Computed values

When a top Y atom (originally bonded to 8 F) carrying 1 HCOO (the surface has 1 F fewer) on YF$_3$(010) slab (1.66 nm² cell) is calculated with r2SCAN+rVV10, the QTAIM charge of the Y atom is 2.42 e, the total ligand charge by Bader partitioning is -0.78 e, the Δz(Y), outward positive is 0.11 angstrom, the length of the shortest bond between Y and a surface atom is 2.24 angstrom and the number of surface bonds retained by the Y atom is 8.

When Y on Zr's site in ZrSiO4 (space group I41/amd) is calculated with DFT-r2SCAN, the Bader charge of the Y atom in charge state -1 is 2.30 e.

When an yttrium atom occupying a silicon lattice site (Y$_\text{Si}$) in Si$_2$ON$_2$ (space group No. 36) is calculated with DFT-r2SCAN, the Bader charge of the Y atom in charge state +3 is 2.18 e and the Bader charge of the Y atom in charge state -1 is 2.11 e.

When an yttrium atom occupying a molybdenum lattice site (Y$_\text{Mo}$) in 3R-MoS$_2$ (space group No. 160) is calculated with r2SCAN+rVV10, the Bader charge of the Y atom in charge state -1 is 1.76 e, the Bader charge of the Y atom in charge state -2 is 1.73 e and the Bader charge of the Y atom in charge state -3 is 1.70 e.

When a top Y atom (originally bonded to 5 O) carrying 3 Cl and 1 TMEDA (the surface has 3 H on its O atoms; TMEDA = tetramethylethylenediamine) on clean Y$_2$O$_3$(111) surface of the bixbyite phase (1.94 nm² cell) is calculated with r2SCAN+rVV10 (remark: a state may be metastable), the QTAIM charge of the Y atom is 2.16 e, the total ligand charge by Bader partitioning is -2.34 e, the Δz(Y), outward positive is 2.09 angstrom, the length of the shortest bond between Y and a surface atom is 2.01 angstrom and the number of surface bonds retained by the Y atom is 1.

When an yttrium atom occupying an arsenic lattice site (Y$_\text{As}$) in As$_2$Se$_3$ (space group No. 12) (on the 4i site with 6 Se neighbours at a mean 2.68 Å) is calculated with r2SCAN+rVV10, the Bader charge of the Y atom in charge state 0 is 1.91 e.

When an yttrium atom occupying a tin lattice site (Y$_\text{Sn}$) in tetragonal rutile SnO$_2$ is calculated with DFT-r2SCAN, the Bader charge of the Y atom in charge state -1 is 2.27 e.